Relaxed structures from a DFT study of N on As's site at the As core of the 30° Shockley partial in GaAs (F-43m)

They can include metastable forms and reference structures, such as a clean host or a free molecule. Learned potentials proposed many of the starting structures, and made any amorphous part.

The defect in the dipole's cell (As287Ga288N, charge -2), relaxed in r2SCAN:
576
Lattice="21.4436 -19.6645 0.9696 20.3312 19.6645 -0.8532 0 0 16.0337" pbc="T T T"
As 12.493 9.398 -0.357
Ga 28.773 10.305 -0.285
As 17.183 6.107 -0.183
As 24.166 6.141 -0.152
Ga 19.504 6.928 -0.151
Ga 26.474 6.975 -0.205
As 19.486 9.385 -0.162
As 26.465 9.435 -0.208
Ga 14.827 10.21 -0.231
Ga 21.804 10.204 -0.155
As 14.853 12.674 -0.204
Ga 17.231 3.645 -0.119
Ga 24.222 3.685 -0.099
As 21.808 12.658 -0.118
Ga 17.186 13.486 -0.13
Ga 24.122 13.477 -0.142
As 24.155 15.926 -0.062
Ga 15.159 0.335 0.04
As 17.249 15.943 -0.044
Ga 19.583 16.775 -0.015
As 12.907 -0.574 0.124
Ga 26.853 -2.858 0.236
Ga 12.633 -3.085 0.304
As 29.294 -6.939 0.406
N 10.738 -3.863 0.449
As 31.641 -3.583 0.396
Ga 31.622 -6.067 0.497
Ga 10.733 -5.879 0.459
As 8.462 -6.907 0.601
Ga 6.133 -2.926 0.747
Ga 34 -2.802 0.862
As 6.165 -0.46 0.951
Ga 3.928 0.419 0.993
As 41.19 -0.425 1.102
Ga 38.913 0.415 1.162
As 4.234 2.867 1.224
As 34.159 -0.357 1.28
Ga 6.616 3.625 1.319
As 6.649 6.102 1.395
Ga 34.485 3.763 1.507
As 34.522 6.207 1.535
Ga 8.988 6.91 1.57
Ga 11.327 10.248 1.62
As 11.428 2.777 1.699
As 32.187 3.005 1.675
As 13.688 6.113 1.724
Ga 29.909 7.016 1.668
As 29.895 9.454 1.692
As 9.625 -0.712 1.796
Ga 13.737 3.648 1.802
Ga 27.676 3.69 1.849
As 27.624 6.147 1.79
Ga 16.011 6.935 1.806
As 15.999 9.395 1.785
As 22.97 9.393 1.843
Ga 18.324 10.209 1.84
Ga 25.282 10.216 1.803
As 25.277 12.66 1.84
As 18.432 2.849 1.906
As 25.38 2.861 1.91
Ga 20.74 3.669 1.916
As 20.682 6.123 1.86
Ga 22.994 6.942 1.851
As 18.339 12.667 1.877
Ga 20.661 13.485 1.897
As 23.214 -0.42 2.048
As 30.038 -0.404 1.954
Ga 18.589 0.399 2.045
Ga 25.514 0.406 2.009
As 20.71 15.939 1.98
Ga 23.029 16.771 1.964
Ga 9.778 -3.164 2.134
As 16.306 -0.429 2.072
Ga 11.788 0.354 2.071
As 18.726 -16.785 2.213
Ga 21.043 -15.959 2.185
As 14.037 -3.733 2.239
As 21.031 -3.687 2.187
Ga 16.343 -2.878 2.158
Ga 23.345 -2.872 2.191
As 21.107 -13.502 2.257
Ga 16.498 -12.662 2.312
Ga 23.432 -12.691 2.273
As 16.501 -10.214 2.333
As 23.451 -10.232 2.296
Ga 18.811 -9.405 2.291
Ga 25.779 -9.426 2.347
As 18.786 -6.953 2.27
As 25.767 -6.964 2.313
Ga 14.158 -6.169 2.342
Ga 21.097 -6.14 2.256
As 28.047 -3.679 2.286
Ga 30.369 -2.818 2.322
Ga 11.863 -9.388 2.404
As 11.847 -6.938 2.392
Ga 28.092 -6.137 2.382
Ga 32.165 0.663 2.376
As 30.45 -10.27 2.49
As 32.792 -6.936 2.538
Ga 7.248 -6.175 2.613
As 7.376 -3.751 2.641
Ga 35.134 -6.149 2.759
As 35.189 -3.689 2.846
Ga 37.547 -2.887 2.942
Ga 7.522 0.289 2.914
As 2.784 -0.429 2.968
Ga 0.519 0.418 3.031
As 37.779 -0.432 3.154
Ga 35.499 0.374 3.25
As 7.833 2.751 3.306
As 35.611 2.866 3.462
Ga 33.368 7.038 3.549
Ga 10.194 3.556 3.645
As 10.169 6.053 3.6
Ga 31.081 3.863 3.689
As 31.048 6.279 3.678
Ga 12.492 6.921 3.702
As 12.496 9.401 3.651
Ga 28.737 10.245 3.72
As 14.941 2.848 3.845
As 28.839 2.871 3.841
As 17.196 6.127 3.825
Ga 26.463 6.957 3.801
As 19.495 9.396 3.845
As 26.436 9.404 3.798
Ga 14.826 10.218 3.778
As 14.848 12.684 3.808
As 21.911 2.852 3.933
Ga 17.252 3.672 3.891
Ga 24.213 3.673 3.908
As 24.158 6.127 3.855
Ga 19.514 6.941 3.858
Ga 21.813 10.215 3.851
As 21.823 12.668 3.886
Ga 17.181 13.49 3.885
Ga 24.138 13.493 3.857
As 24.215 15.941 3.913
Ga 15.125 0.397 4.047
Ga 22.046 0.399 4.042
Ga 28.908 0.388 3.979
As 17.238 15.947 3.98
Ga 19.571 16.776 4.003
As 12.862 -0.449 4.13
As 19.75 -0.418 4.063
As 26.624 -0.419 4.057
As 22.185 -16.785 4.182
Ga 17.576 -15.959 4.235
Ga 24.527 -15.967 4.204
As 17.523 -3.686 4.185
As 24.523 -3.694 4.22
Ga 19.836 -2.871 4.168
As 17.637 -13.5 4.301
As 24.589 -13.508 4.279
Ga 19.951 -12.684 4.27
As 19.965 -10.226 4.294
Ga 15.341 -9.402 4.347
Ga 22.283 -9.414 4.295
As 15.322 -6.959 4.338
As 22.263 -6.958 4.272
Ga 17.619 -6.134 4.271
Ga 24.584 -6.149 4.299
As 10.695 -3.783 4.344
Ga 12.953 -2.909 4.269
Ga 26.842 -2.865 4.254
Ga 26.934 -12.721 4.359
As 13.025 -10.182 4.41
As 26.957 -10.248 4.364
As 29.297 -6.94 4.412
Ga 10.728 -6.2 4.442
As 31.657 -3.582 4.402
Ga 29.288 -9.418 4.468
Ga 31.628 -6.068 4.504
As 8.406 -6.986 4.595
Ga 6.212 -2.879 4.699
Ga 34.04 -2.841 4.858
As 6.274 -0.433 4.913
Ga 4.005 0.398 4.946
Ga 32.249 0.66 4.861
As 41.146 -0.423 5.141
Ga 38.862 0.416 5.211
As 4.252 2.854 5.22
As 34.371 -0.424 5.28
Ga 6.638 3.596 5.312
As 6.661 6.084 5.39
Ga 34.503 3.775 5.481
As 34.524 6.22 5.534
As 32.223 2.986 5.638
Ga 8.995 6.906 5.569
Ga 11.329 10.249 5.628
As 9.444 -0.569 5.677
As 11.427 2.779 5.717
As 13.69 6.121 5.733
Ga 29.901 7.022 5.71
As 29.89 9.456 5.714
Ga 13.728 3.656 5.814
Ga 27.666 3.691 5.828
As 27.616 6.146 5.8
Ga 16.013 6.942 5.813
As 16.005 9.401 5.792
Ga 18.33 10.213 5.846
Ga 25.277 10.216 5.814
As 25.279 12.663 5.845
As 30.237 -0.346 5.948
As 18.434 2.858 5.917
As 25.371 2.858 5.919
Ga 20.742 3.671 5.928
As 20.683 6.126 5.869
Ga 22.994 6.942 5.859
As 22.968 9.394 5.852
As 18.351 12.669 5.882
Ga 20.674 13.49 5.9
Ga 23.071 16.778 5.949
Ga 25.474 0.403 6.046
As 20.743 15.944 5.976
As 16.289 -0.416 6.071
As 23.184 -0.423 6.074
Ga 11.617 0.325 6.109
Ga 18.576 0.406 6.051
As 18.714 -16.784 6.226
Ga 21.036 -15.96 6.197
As 21.013 -3.686 6.193
Ga 16.388 -2.867 6.202
Ga 23.33 -2.875 6.199
As 21.103 -13.502 6.268
Ga 16.501 -12.658 6.32
Ga 23.429 -12.686 6.282
As 16.497 -10.21 6.345
As 23.452 -10.227 6.304
Ga 18.806 -9.399 6.3
As 25.775 -6.956 6.318
As 18.779 -6.947 6.282
Ga 14.153 -6.141 6.342
Ga 21.091 -6.138 6.268
As 14.102 -3.695 6.286
As 28.069 -3.66 6.29
Ga 30.396 -2.781 6.32
Ga 11.874 -9.414 6.449
Ga 25.783 -9.42 6.352
As 11.861 -6.981 6.448
Ga 28.103 -6.125 6.387
Ga 9.544 -2.864 6.399
As 30.453 -10.273 6.495
As 32.79 -6.935 6.549
Ga 7.253 -6.173 6.623
As 7.273 -3.742 6.693
Ga 35.131 -6.146 6.779
As 35.178 -3.685 6.883
As 2.845 -0.423 6.943
Ga 37.533 -2.874 6.966
Ga 7.62 0.312 7
Ga 0.571 0.414 7.017
As 37.698 -0.411 7.211
Ga 35.405 0.459 7.339
As 7.815 2.787 7.343
As 35.591 2.922 7.482
Ga 10.175 3.577 7.642
As 10.171 6.069 7.61
Ga 33.369 7.011 7.569
Ga 31.081 3.741 7.676
As 31.067 6.192 7.678
Ga 12.493 6.931 7.71
As 12.5 9.408 7.659
Ga 28.73 10.258 7.727
As 28.809 2.89 7.84
As 17.194 6.131 7.834
Ga 26.458 6.952 7.812
As 26.434 9.403 7.807
Ga 14.833 10.218 7.786
As 14.861 12.681 7.814
Ga 28.992 0.444 7.912
As 14.935 2.852 7.853
As 21.91 2.853 7.946
Ga 17.245 3.675 7.9
Ga 24.214 3.675 7.919
As 24.153 6.128 7.866
Ga 19.513 6.942 7.867
As 19.494 9.398 7.855
Ga 21.811 10.216 7.861
As 21.823 12.67 7.896
Ga 17.195 13.492 7.888
Ga 24.139 13.494 7.865
As 24.188 15.944 7.942
As 26.692 -0.409 8.032
As 17.269 15.948 7.976
Ga 19.611 16.776 8.006
As 12.832 -0.427 8.136
As 19.719 -0.416 8.082
Ga 15.101 0.399 8.052
Ga 22.017 0.399 8.063
As 22.198 -16.787 8.181
Ga 24.538 -15.968 8.195
As 17.546 -3.681 8.223
As 24.525 -3.688 8.225
Ga 19.848 -2.869 8.192
Ga 17.578 -15.953 8.251
As 17.635 -13.495 8.312
As 24.595 -13.509 8.28
Ga 19.95 -12.681 8.28
Ga 26.939 -12.72 8.349
As 19.965 -10.223 8.302
Ga 22.284 -9.411 8.303
As 22.267 -6.954 8.278
As 15.307 -6.95 8.346
Ga 17.611 -6.133 8.286
Ga 24.589 -6.145 8.304
Ga 12.924 -2.874 8.283
Ga 26.847 -2.859 8.253
As 13.025 -10.208 8.447
As 26.958 -10.248 8.365
Ga 15.334 -9.398 8.358
As 29.295 -6.941 8.42
As 10.657 -3.725 8.442
As 31.641 -3.583 8.413
Ga 29.289 -9.419 8.472
Ga 10.701 -6.149 8.451
Ga 31.623 -6.068 8.514
As 8.398 -6.976 8.609
Ga 6.164 -2.869 8.741
Ga 34 -2.802 8.88
As 6.268 -0.415 8.935
Ga 4.004 0.41 8.96
As 41.213 -0.425 9.135
Ga 38.929 0.413 9.189
As 4.244 2.868 9.227
As 34.158 -0.357 9.299
Ga 6.615 3.649 9.31
As 6.652 6.12 9.401
Ga 34.484 3.77 9.529
As 34.517 6.216 9.564
Ga 8.994 6.916 9.577
Ga 11.331 10.251 9.637
As 11.415 2.787 9.72
As 32.186 3.007 9.693
As 13.687 6.123 9.742
Ga 29.906 7.016 9.687
As 29.889 9.454 9.708
As 9.437 -0.572 9.81
Ga 13.718 3.658 9.819
As 27.621 6.144 9.807
Ga 16.012 6.942 9.824
As 16.004 9.402 9.804
Ga 25.275 10.214 9.822
As 18.424 2.854 9.926
As 25.379 2.858 9.927
Ga 20.735 3.668 9.937
Ga 27.675 3.688 9.867
As 20.678 6.123 9.879
Ga 22.99 6.94 9.871
As 22.965 9.392 9.861
Ga 18.33 10.216 9.857
As 18.351 12.674 9.894
As 25.275 12.66 9.856
Ga 20.676 13.494 9.913
As 30.039 -0.403 9.97
Ga 25.512 0.404 10.026
As 20.751 15.948 10.004
Ga 23.086 16.779 9.989
As 16.236 -0.414 10.1
As 23.213 -0.422 10.064
Ga 11.606 0.341 10.13
Ga 18.537 0.402 10.071
As 18.732 -16.786 10.229
Ga 21.05 -15.962 10.199
As 21.022 -3.686 10.212
Ga 16.37 -2.865 10.223
Ga 23.338 -2.875 10.211
As 21.111 -13.505 10.272
Ga 16.496 -12.659 10.331
Ga 23.436 -12.692 10.287
As 23.453 -10.233 10.31
Ga 18.807 -9.401 10.31
As 25.768 -6.966 10.325
As 18.783 -6.949 10.288
Ga 21.095 -6.139 10.274
As 14.077 -3.686 10.3
As 28.046 -3.68 10.3
Ga 30.368 -2.818 10.337
As 16.496 -10.211 10.352
Ga 25.782 -9.427 10.356
Ga 14.139 -6.132 10.353
Ga 28.093 -6.138 10.397
Ga 32.165 0.665 10.393
As 30.454 -10.265 10.505
Ga 11.862 -9.384 10.465
As 11.834 -6.939 10.467
Ga 9.535 -2.853 10.521
As 32.795 -6.933 10.555
Ga 7.249 -6.183 10.641
As 7.274 -3.753 10.708
Ga 35.137 -6.147 10.776
As 35.195 -3.688 10.862
Ga 37.556 -2.888 10.957
As 2.876 -0.419 10.982
Ga 7.577 0.377 10.971
Ga 0.584 0.412 11.051
As 37.783 -0.433 11.173
Ga 35.502 0.373 11.266
As 7.784 2.827 11.339
As 35.615 2.864 11.477
Ga 10.155 3.575 11.635
As 10.165 6.067 11.622
Ga 33.364 7.048 11.584
Ga 31.082 3.865 11.707
As 31.047 6.282 11.698
Ga 12.49 6.923 11.72
As 12.497 9.403 11.67
Ga 28.737 10.245 11.734
As 17.187 6.121 11.844
Ga 26.463 6.958 11.817
As 26.435 9.406 11.816
Ga 14.827 10.219 11.796
As 14.851 12.685 11.825
As 14.918 2.841 11.862
As 28.84 2.872 11.859
Ga 17.237 3.663 11.911
Ga 24.212 3.672 11.925
As 24.158 6.126 11.872
Ga 19.508 6.937 11.877
As 19.494 9.394 11.864
Ga 21.813 10.214 11.871
As 21.827 12.67 11.907
Ga 17.185 13.491 11.901
Ga 24.145 13.494 11.879
Ga 28.91 0.389 11.995
As 21.91 2.85 11.95
As 17.247 15.948 11.994
As 24.236 15.947 11.978
Ga 19.583 16.776 12.015
As 19.743 -0.421 12.068
As 26.626 -0.42 12.071
Ga 15.035 0.389 12.097
Ga 22.041 0.397 12.053
As 22.198 -16.788 12.195
Ga 24.536 -15.969 12.207
As 17.523 -3.686 12.243
As 24.526 -3.696 12.235
Ga 19.836 -2.872 12.205
As 12.733 -0.45 12.202
Ga 17.581 -15.961 12.251
As 17.641 -13.502 12.315
As 24.595 -13.509 12.294
Ga 19.955 -12.686 12.284
As 19.968 -10.229 12.308
Ga 22.286 -9.416 12.31
As 15.315 -6.951 12.341
As 22.266 -6.96 12.287
Ga 24.587 -6.152 12.314
Ga 17.617 -6.134 12.29
Ga 12.916 -2.899 12.321
Ga 26.843 -2.866 12.269
Ga 26.934 -12.707 12.364
As 26.957 -10.238 12.378
Ga 15.338 -9.394 12.364
As 29.298 -6.937 12.428
As 31.657 -3.582 12.417
As 13.019 -10.168 12.465
Ga 29.289 -9.415 12.482
Ga 10.687 -6.12 12.498
Ga 31.629 -6.067 12.519
As 8.395 -6.984 12.628
As 10.629 -3.676 12.604
Ga 6.249 -2.907 12.784
Ga 34.04 -2.841 12.871
As 6.362 -0.446 12.938
Ga 32.247 0.66 12.877
Ga 4.067 0.406 12.996
As 41.169 -0.423 13.147
Ga 38.878 0.415 13.221
As 4.253 2.867 13.241
As 34.368 -0.425 13.293
Ga 6.611 3.662 13.328
As 6.65 6.127 13.416
Ga 34.507 3.768 13.496
As 34.531 6.21 13.55
Ga 8.992 6.919 13.588
Ga 11.329 10.252 13.646
As 11.373 2.757 13.737
As 32.225 2.986 13.654
Ga 29.904 7.03 13.73
As 29.891 9.467 13.733
Ga 13.704 3.622 13.833
Ga 27.669 3.696 13.845
As 13.672 6.095 13.754
As 27.62 6.154 13.816
Ga 16 6.923 13.833
As 15.996 9.387 13.81
Ga 25.277 10.206 13.835
As 18.429 2.847 13.931
As 25.375 2.861 13.935
Ga 20.739 3.666 13.944
As 20.68 6.12 13.886
Ga 22.992 6.938 13.877
As 22.966 9.389 13.871
Ga 18.323 10.204 13.864
As 25.264 12.65 13.872
As 18.345 12.662 13.899
Ga 20.668 13.486 13.918
As 30.237 -0.346 13.965
As 20.729 15.941 13.999
Ga 23.054 16.774 13.981
As 16.292 -0.434 14.068
As 23.191 -0.424 14.082
Ga 18.58 0.396 14.056
Ga 25.479 0.405 14.059
As 18.721 -16.785 14.241
Ga 21.044 -15.962 14.21
As 21.028 -3.69 14.213
Ga 23.341 -2.876 14.217
As 21.108 -13.504 14.282
Ga 16.505 -12.659 14.332
Ga 23.433 -12.688 14.297
As 23.455 -10.229 14.32
Ga 18.813 -9.404 14.314
As 18.785 -6.953 14.294
As 25.777 -6.957 14.336
Ga 14.152 -6.148 14.346
Ga 21.096 -6.142 14.283
As 14.024 -3.713 14.349
As 28.071 -3.66 14.306
Ga 16.339 -2.881 14.254
Ga 30.398 -2.781 14.336
Ga 11.614 0.339 14.273
As 16.503 -10.212 14.354
Ga 25.784 -9.42 14.37
Ga 28.104 -6.124 14.404
As 30.452 -10.264 14.516
Ga 11.855 -9.358 14.495
As 11.835 -6.898 14.503
As 32.79 -6.933 14.566
Ga 7.234 -6.207 14.664
Ga 35.13 -6.146 14.795
As 7.327 -3.783 14.792
As 35.176 -3.685 14.896
Ga 9.707 -3.143 14.904
Ga 37.529 -2.875 14.976
As 2.856 -0.423 14.966
Ga 0.576 0.415 15.03
Ga 7.362 0.353 15.042
As 37.697 -0.412 15.215
As 9.551 -0.7 15.311
Ga 35.405 0.455 15.348
As 7.774 2.796 15.344
As 35.595 2.915 15.495
As 10.156 6.062 15.632
Ga 33.372 7.003 15.576
Ga 10.156 3.571 15.667
Ga 31.081 3.739 15.692
As 31.069 6.191 15.693
Ga 12.486 6.918 15.729
Ga 28.993 0.445 15.929
As 14.916 2.797 15.869
As 28.81 2.891 15.856
As 26.693 -0.408 16.049
As 21.918 2.856 15.959
As 19.741 -0.419 16.083
Ga 22.034 0.402 16.071
As 22.196 -16.787 16.203
Ga 24.533 -15.969 16.22
As 17.554 -3.697 16.229
As 24.533 -3.688 16.242
Ga 19.857 -2.87 16.204
Ga 17.58 -15.954 16.265
As 17.638 -13.496 16.326
As 24.593 -13.509 16.301
Ga 19.953 -12.683 16.294
As 19.969 -10.226 16.317
Ga 22.287 -9.413 16.32
As 22.27 -6.957 16.295
Ga 17.616 -6.148 16.297
Ga 24.591 -6.145 16.322
Ga 26.933 -12.713 16.383
As 13.036 -10.216 16.446
As 26.955 -10.243 16.391
Ga 15.344 -9.404 16.369
As 15.312 -6.96 16.351
Ga 29.287 -9.417 16.493
